Simulation summary

| Formula | Symmetry | System | Functional | Remark | Result |
|---|---|---|---|---|---|
| Li and Ta co-doped wurtzite AlN (4.17% and 4.17% of cation sites, respectively) | - | unstressed, one Al$_{44}$Li$_{2}$Ta$_{2}$N$_{48}$ SQS, +P to −P along the lowest unconstrained path located, 48 f.u. switched | HSE06 on r2SCAN+rVV10 geometries | not checked against measurements | switching barrier 73.9 meV per formula unit |
| Au | Fm-3m | Zn on Au's site next to a vacancy of Au, in the lowest form on its migration path | RPBE | a rival form or path lies close; the same calculation in PBEsol missed its lab check | lowest principal value of the elastic dipole (positive if it expands the crystal) -8.0 eV; middle principal value of the elastic dipole (positive if it expands the crystal) -7.9 eV; highest principal value of the elastic dipole (positive if it expands the crystal) -7.9 eV |
| bare Cu(110) | - | ordered monolayer of the phosphonic acid C18H39O3P (R-PO(OH)2 → RPO3H* + ½ H2, R = octadecyl), 4.46 molecules per nm², 2 per cell | rev-vdW-DF2 | this kind of calculation missed its lab check; such tilts were far too large | mean tilt of the tails from the surface normal 42 degrees |
| β-Si3N4(0001) with 6.0 NH2 and 6.0 NH per nm² | - | band of the rock of NH2 bonded to Si (2 modes per cell) at the reacting site after the step N-H* + SiPh(OMe)3 → N-SiPh(OMe)2* + MeOH, 1.5 nm² cell | DFT (PBEsol) | not checked against measurements; the product may have lower forms; rough, from few k-points | infrared intensity (per cell, summed over both in-plane directions) 210 km/mol |
| C1 Si1 | P6$_{3}$mc, #186 | interstitial Li at the C core of the basal 90° Shockley partial, 4H polytype, Burgers vector 1/3⟨1-100⟩, line along ⟨11-20⟩, glide plane (0001), core structure: glide set, with the single-period reconstruction, one defect per 12.3 Å of line | HSE06 on r2SCAN geometries | not checked against measurements | most stable charge state (at the core, Fermi level at mid-gap) 1 e; most stable charge state (in the bulk, Fermi level at mid-gap) 1 e; transition level above the bulk valence band (+1/-1, at the core) 2.10 eV |
| reaction AlH(N(CH3)2)2* → Al(N(CH3)2)2* + H* on Al-terminated D023-ZrAl3(110) | - | - | harmonic transition-state theory on optB88-vdW//rev-vdW-DF2 | the same calculation in rev-vdW-DF2 missed its lab check on barriers | log10 of the forward rate constant in s⁻¹ (200 °C) 9.8; log10 of the forward rate constant in s⁻¹ (300 °C) 10.5; log10 of the forward rate constant in s⁻¹ (400 °C) 11.0; log10 of the backward rate constant in s⁻¹ (300 °C, per site at unit coverages) 11.7; log10 of the reaction probability per collision from the gas (300 °C) 0.0 |
| clean amorphous Al$_{2}$O$_{3}$ surface | - | Cl atom (bonded to Ti; Cl-Ti 2.24 Å) of intact adsorbed TiCl4, θ = 0.90 nm⁻² | HSE06 ΔSCF on r2SCAN+rVV10 geometries | not checked against measurements; one small patch, and a learned potential made the glass; at best metastable, as a reacted form is lower | core-level Cl 2p3/2 binding-energy shift (relative to Cl bonded to Ti in gaseous TiCl4) -1.28 eV |
| N1 V2 | P$\bar{3}$1m, #162 | $\mathrm{Ga_{V}}$ center | optB86b-vdW on r2SCAN geometries | not checked against measurements | solution energy (against bulk Ga and bulk V) 2.71 eV |
| amorphous 4:1:1 indium-gallium-zinc oxide | - | O atom (bonded to 3 In and 1 Zn at 1.99 to 2.17 Å), quenched, defect-free, sample ID 5 | LAK on r2SCAN geometries | such values missed their lab check; a learned potential made the glass | quadrupole coupling C_Q of ¹⁷O -1.30 MHz |
| (110) face of bare tungsten | - | ordered monolayer of the phosphonic acid C7H9O3P (R-PO(OH)2 → RPO3H* + ½ H2, R = benzyl), 1-molecule cell, 3.54 molecules/nm² | rev-vdW-DF2 | - | mean number of bonds to the surface 3 per molecule; mean bond length from the molecule's O to the surface's W 2.27 Å |
| elementary reaction SiH$_{3}$N(CH$_{3}$)$_{2}$* → SiH$_{2}$N(CH$_{3}$)$_{2}$* + H* on Si-terminated MoSi$_{2}$(112) (tetragonal phase) at a preadsorbed Si coverage of 16.9 nm⁻² | - | cell cross-section 1.24 nm^2 | harmonic transition-state theory on RPBE//rev-vdW-DF2 | the surface itself rearranges; the layer has a lower arrangement that the search missed; the layer rearranges into a lower form than its reference; may be too fast, as any rise to the separated fragments isn't counted | log10 of the forward rate constant in s⁻¹ (200 °C) 0.2; log10 of the forward rate constant in s⁻¹ (300 °C) 2.2; log10 of the forward rate constant in s⁻¹ (400 °C) 3.7 |
| ordered Hf$_{0.5}$Zr$_{0.5}$O$_{2}$ | Pc, #7 | nearest-neighbor $\mathrm{Sc_{Hf}}$–$\mathrm{V_{O}}$ pair, O site, 2 Hf + 1 Zr neighbours at a mean 2.11 Å, net moment 1 μB at charge -2 and 0 μB at charge -3, metastable form at charge -2 | DD-r2SCAN | the pair isn't bound at some charges; such barriers missed their lab check, and real ones can be far lower | classical capture barrier from the configuration-coordinate curves (electron capture at charge -2) 0.01 eV; Marcus capture barrier (electron capture at charge -2) 0.01 eV |
| an interstitial O2 molecule in amorphous Ga-Zn oxide (Ga:Zn = 5:1) | - | - | DD-PBE0 | a learned potential made the glass; not checked against measurements, and a related check on crystals missed | standard deviation over sites beside voids of the transition level (0/-2) 0.12 eV; standard deviation over sites beside voids of the transition level (0/-1) 0.21 eV; standard deviation over sites beside voids of the transition level (-1/-2) 0.15 eV |
| atomic O on O-precovered Mo(321) (10.8 O/nm²) | - | cell cross-section 1.67 nm^2 | RPBE//rev-vdW-DF2 | the same calculation in rev-vdW-DF2 missed its lab check on clean surfaces | formation energy (against H2O(g) and H2(g)) -0.59 eV |
| a single Cl adatom on bare GaAs(110) | - | - | DFT (PBEsol) | the same calculation in r2SCAN+rVV10 missed its lab check on barriers | hopping diffusion barrier in the easiest direction 0.571 eV; hopping diffusion barrier in the second easiest direction 1.062 eV |
| HfSiO4 | I41/amd | La on Hf's site next to P on Si's site, charge -1, spin 1/2, about C1 symmetry, nucleus: O with 1 P at 1.68 Å and 2 Hf at 2.11 to 2.18 Å, 1.68 Å from the atom with the most spin | r2SCAN on HSE06 geometries | this charge is never the stable one; in a test radical the isotropic part was over 25% off the all-electron value | isotropic ¹⁷O hyperfine coupling a -134 MHz; axial ¹⁷O hyperfine coupling b (A∥ = a + 2b) -24.7 MHz |